Crystal & Symmetry & Case & Functional & Remark & Result \\
\hline
Al & Fm-3m & Ru-H pair (Ru on Al's site and interstitial H), 108-site supercell, 4.41 Å apart, sharing 1 host neighbour, H beside 4 Al & PBEsol on rescaled r2SCAN geometries & not checked against measurements & binding energy (positive if they attract) -0.001 eV \\
Co & Fm-3m & H-O pair (interstitial H and interstitial O), 108-site supercell, 5.00 Å apart, sharing no host neighbours, H beside 6 Co, O beside 6 Co & RPBE on rescaled r2SCAN geometries & not checked against measurements & binding energy (positive if they attract) -0.004 eV \\
single Ta adatom on suspended single-layer 1H-MoS2 containing one S vacancy in its upper face, at 6% biaxial tension & - & - & r2SCAN+rVV10 & this method missed its lab check & binding energy (at its deepest site, against the free atom, positive if bound) 7.32 eV; energy relative to the free atom (at the transition state for passing through) -6.04 eV; energy relative to bulk Ta (at its deepest site) 0.98 eV; energy relative to bulk Ta (at the transition state for passing through) 2.27 eV; energy relative to an adatom on the pristine sheet (at its deepest site) -0.96 eV; energy relative to an adatom on the pristine sheet (at the transition state for passing through) 0.32 eV \\
hexagonal Ru (ruthenium metal) & P6_3/mmc & substitutional-interstitial Cu-B pair (Cu on the Ru site), 96-site supercell, 3.31 Å apart, sharing 3 host neighbours, B beside 6 Ru & DFT-r2SCAN & not checked against measurements & binding energy (positive if they attract) 0.122 eV \\
one O atom on free-standing graphene with a divacancy whose 4 rim atoms are replaced by O & - & - & r2SCAN+rVV10 & barely checked against measurements; a lower site may be missing & binding energy (at its deepest site, against the free atom, positive if bound) 3.46 eV; energy relative to ½ O2 (at its deepest site) -0.66 eV; energy relative to an adatom on the pristine sheet (at its deepest site) -1.67 eV \\
orthorhombic NiSi (nickel monosilicide) & Pnma & F-O pair (F off-centre on a vacant Si site and O off-centre on a vacant Ni site), MnP type structure, 96-site supercell, 2.47 Å apart, on lattice sites 2.26 Å apart, sharing no host neighbours, F beside 2 Ni, O beside 3 Si & DFT-r2SCAN & not checked against measurements; may include binding to the vacancies beside the guests; the interaction reaches far, so further shells and periodic images may matter & binding energy (positive if they attract) 0.995 eV \\
cubic Mo (molybdenum) & Im-3m & Al-S complex formed by replacing two Mo atoms with one Al and one S, 108-site supercell, 3.08 Å apart, on lattice sites 2.73 Å apart, sharing no host neighbours & RPBE on rescaled r2SCAN geometries & the same calculation in r2SCAN missed its lab check on indium's pairs in Cu and Ag; may not be converged with the k-mesh & binding energy (positive if they attract) -0.116 eV \\
isolated S atom on suspended monolayer h-BN with one B monovacancy & - & - & RPBE-D3(0) on r2SCAN+rVV10 geometries & barely checked against measurements & binding energy (at its deepest site, against the free atom, positive if bound) 6.25 eV; energy relative to an adatom on the pristine sheet (at its deepest site) -5.53 eV \\
tetragonal CuAl2 (copper dialuminide) & I4/mcm & substitutional-interstitial Mn-F pair (Mn on the Cu site), θ phase structure, 96-site supercell, 3.31 Å apart, sharing 1 host neighbour, F beside 2 Al & RPBE on rescaled r2SCAN geometries & not checked against measurements; the functionals find different magnetic states & binding energy (positive if they attract) 0.007 eV \\
lone Ca atom on a substrate-free pristine InSe single layer & - & - & RPBE on r2SCAN+rVV10 geometries & the same calculation in r2SCAN+rVV10 missed its lab check; may not be converged; a lower state that displaces an atom of the sheet isn't counted & binding energy (at its deepest site, against the free atom, positive if bound) 0.95 eV \\
one Br atom on free-standing graphene with a divacancy whose 4 rim atoms are replaced by N and O in turn & - & - & RPBE-D3(0) on r2SCAN+rVV10 geometries & barely checked against measurements & binding energy (at its deepest site, against the free atom, positive if bound) 0.98 eV; energy relative to ½ Br2 (at its deepest site) 0.13 eV; energy relative to an adatom on the pristine sheet (at its deepest site) -0.18 eV \\
single Cd atom on freestanding 1H-WSe2 monolayer with two adjacent Se column vacancies (four Se atoms missing) & - & - & HSE06+rVV10 on r2SCAN+rVV10 geometries & the same calculation in r2SCAN+rVV10 missed its lab check & binding energy (at its deepest site, against the free atom, positive if bound) 1.18 eV; energy relative to the free atom (at the transition state for passing through) 0.40 eV; energy relative to an adatom on the pristine sheet (at its deepest site) -0.93 eV; energy relative to an adatom on the pristine sheet (at the transition state for passing through) 0.64 eV \\
cubic Rh (rhodium metal) & Fm-3m & substitutional-interstitial Cu-N pair (Cu on the Rh site), 108-site supercell, 3.32 Å apart, sharing 3 host neighbours, N beside 6 Rh & RPBE on rescaled r2SCAN geometries & not checked against measurements & binding energy (positive if they attract) 0.167 eV \\
RuAl & Pm-3m & Ti-N pair (Ti on Al's site and interstitial N), CsCl type structure, 108-site supercell, 3.41 Å apart, sharing 2 host neighbours, N beside 2 Al and 4 Ru & RPBE on rescaled r2SCAN geometries & not checked against measurements & binding energy (positive if they attract) -0.048 eV \\
one Si atom on free-standing monolayer h-BN with a 21.8° tilt boundary of pentagons and heptagons, with B-B bonds & - & the relaxed defect's two sides differ, and one is called the upper & r2SCAN+rVV10 & barely checked against measurements & binding energy (at its deepest site, against the free atom, positive if bound) 1.46 eV; energy relative to an adatom on the pristine sheet (at its deepest site) -0.72 eV \\
individual Bi atom on a free-standing 1H-WS2 monolayer in which O occupies one S site of the upper S plane & - & - & rev-vdW-DF2 on r2SCAN+rVV10 geometries & the same calculation in r2SCAN+rVV10 missed its lab check & binding energy (at its deepest site, against the free atom, positive if bound) 0.44 eV; energy relative to the free atom (at the transition state for passing through) 8.04 eV; energy relative to an adatom on the pristine sheet (at its deepest site) -0.11 eV; energy relative to an adatom on the pristine sheet (at the transition state for passing through) 8.37 eV \\
single Y atom on freestanding 1H-MoSe2 monolayer with two adjacent Se column vacancies (four Se atoms missing) & - & - & rev-vdW-DF2 on r2SCAN+rVV10 geometries & the same calculation in r2SCAN+rVV10 missed its lab check & binding energy (at its deepest site, against the free atom, positive if bound) 5.93 eV; energy relative to an adatom on the pristine sheet (at its deepest site) -3.89 eV \\
isolated Cl atom on free-standing 1L h-BN with a hexagonal six-atom pore whose 6 rim atoms are each bonded to one H & - & - & rev-vdW-DF2 on r2SCAN+rVV10 geometries & barely checked against measurements & binding energy (at its deepest site, against the free atom, positive if bound) 0.91 eV; energy relative to ½ Cl2 (at its deepest site) 0.51 eV; energy relative to an adatom on the pristine sheet (at its deepest site) -0.17 eV \\
cubic Cu (copper) & Fm-3m & substitutional-interstitial Ge-O pair (Ge on the Cu site), 108-site supercell, 4.02 Å apart, sharing 1 host neighbour, O beside 6 Cu & DFT-r2SCAN & not checked against measurements & binding energy (positive if they attract) -0.002 eV \\
cubic Ir (iridium) & Fm-3m & substitutional Mn-Mn pair on Ir sites, 108-site supercell, 2.73 Å apart, on lattice sites 2.72 Å apart, sharing 4 host neighbours, antiparallel moments & DFT-r2SCAN & this method missed its lab check on indium's pairs in Cu and Ag & binding energy (positive if they attract) -0.050 eV \\
one Sc atom on free-standing monolayer 1H-WSe2 with two neighbouring empty Se columns & - & - & HSE06+rVV10 on r2SCAN+rVV10 geometries & the same calculation in r2SCAN+rVV10 missed its lab check & binding energy (at its deepest site, against the free atom, positive if bound) 5.19 eV; energy relative to the free atom (at the transition state for passing through) -4.20 eV; energy relative to an adatom on the pristine sheet (at its deepest site) -4.01 eV; energy relative to an adatom on the pristine sheet (at the transition state for passing through) -3.02 eV \\
one C atom on freestanding h-BN monolayer with a 4-atom nanopore (one N and its 3 nearest neighbours missing) & - & - & RPBE-D3(0) on r2SCAN+rVV10 geometries & barely checked against measurements & binding energy (at its deepest site, against the free atom, positive if bound) 9.28 eV; energy relative to an adatom on the pristine sheet (at its deepest site) -8.25 eV \\
one Hf atom on free-standing monolayer GaSe with one Se vacancy in the upper face & - & - & r2SCAN+rVV10 & this method missed its lab check; a lower state that displaces an atom of the sheet isn't counted & binding energy (at its deepest site, against the free atom, positive if bound) 4.97 eV; energy relative to bulk Hf (at its deepest site) 1.72 eV; energy relative to an adatom on the pristine sheet (at its deepest site) -3.93 eV \\
single Sr atom on freestanding 1T-PtS2 monolayer with two S vacancies at nearest sites on opposite faces & - & - & HSE06+rVV10 on r2SCAN+rVV10 geometries & the same calculation in r2SCAN+rVV10 missed its lab check; the empty opening is metastable & binding energy (at its deepest site, against the free atom, positive if bound) 5.21 eV; energy relative to the free atom (at the transition state for passing through) -2.79 eV; energy relative to an adatom on the pristine sheet (at its deepest site) -2.31 eV; energy relative to an adatom on the pristine sheet (at the transition state for passing through) 0.10 eV \\